{"compound": "antiperovskite La3InO", "method": "r2SCAN+rVV10", "density [g/cm³]": 7.01, "energy above competing phases [meV/atom]": -75, "cohesive energy [eV/atom]": 5.26, "states at Fermi level [per eV per atom]": 0.52}
{"compound": "Na4Ti5O12", "space_group": "P-3", "method": "r2SCAN+rVV10", "bulk modulus [GPa]": 151}
{"compound": "monoclinic Ba8ZrW16O51(TeO3)7", "space_group": "No. 8", "method": "r2SCAN", "density [g/cm³]": 6.60, "energy above competing phases [meV/atom]": 11, "cohesive energy [eV/atom]": 5.91}
{"compound": "BaSrNi", "space_group": "P21/m", "method": "r2SCAN+rVV10", "largest atomic moment [μB]": 0.37, "magnetisation [T]": 0.00, "size of the spin polarisation at Fermi level [%]": 0.00, "lead of parallel spins over the best other order [meV per magnetic atom]": -26}
{"compound": "orthorhombic YMoN2", "space_group": "No. 62", "method": "r2SCAN", "volume [Å³/atom]": 12}
{"compound": "triclinic MgSc6S8(1-20) slab", "space_group": "No. 2", "method": "r2SCAN", "surface energy [J/m2]": 0.6}
{"compound": "monoclinic Pb3TiO5", "space_group": "No. 4", "method": "r2SCAN", "volume [Å³/atom]": 18}
{"compound": "Hf4TaN4", "space_group": "I4/m", "system": "(001) surface", "method": "r2SCAN", "remark": "on (001), next to Hf and Ta", "barrier to splitting adsorbed N2 in r2SCAN [eV]": 0.40, "energy of N2's fragments side by side in r2SCAN [eV]": -2.62}
{"compound": "cubic PrPt4In", "space_group": "No. 216", "system": "element: In", "method": "r2SCAN, harmonic", "lowest optical phonon at Γ (negative if imaginary) by r2SCAN [cm⁻¹]": 3, "highest phonon at Γ without the LO shift by r2SCAN [cm⁻¹]": 222, "lowest phonon among the waves that double the cell (negative if imaginary) by r2SCAN [cm⁻¹]": -17, "most imaginary phonon (negative, or 0 if there is none) by r2SCAN [cm⁻¹]": -17, "top of the phonon spectrum by r2SCAN [cm⁻¹]": 222}
{"compound": "orthorhombic Tb2Ni2Zn(011) slab", "space_group": "No. 71", "system": "spin-unpolarized", "method": "PBEsol", "work function [eV]": 3.0}
{"compound": "YIrSi", "space_group": "Pnma", "system": "(201) surface", "method": "r2SCAN+rVV10", "surface energy [J/m2]": 1.8}
{"compound": "NiAl2O4", "space_group": "Imma", "system": "ion: Cu, by: interstitial, directions: 1", "method": "a learned potential (on structures that it relaxed and DFT didn't)", "migration barrier for interstitial Cu along the easiest path, by a learned potential [eV]": 0.944}
{"compound": "monoclinic In2Sn3S7", "space_group": "No. 11", "method": "r2SCAN", "volume [Å³/atom]": 23}
{"compound": "AlSiS", "space_group": "R-3m", "method": "r2SCAN+rVV10", "formation energy [eV/atom]": -0.7}
{"compound": "zinc-blende CdTe", "method": "the study of doping limits (r2SCAN+rVV10, against HSE06's band edges)", "p-type doping limit above the valence-band top [eV]": -0.25, "n-type doping limit below the conduction-band bottom [eV]": -0.281}
{"compound": "monoclinic Y6Te2S3", "space_group": "No. 12", "method": "r2SCAN", "elongation of the equilibrium shape": 1.01, "flatness of the equilibrium shape": 1.015, "share of the equilibrium shape on its main form of face [%]": 65, "mean surface energy of the equilibrium shape [J/m²]": 0.60, "formation energy of a 5 nm particle [eV per atom]": -1.607, "sphericity of the equilibrium shape": 0.81}